Calculated properties

At the r2SCAN meta-GGA level, ordered Cs0.5Na1.5ThF6 (space group #143) shows a net magnetization of 0.0 μB per atom.

According to r2SCAN+rVV10, MgMn(OH)6 (space group #146) has an E_form of -1.6 eV per atom.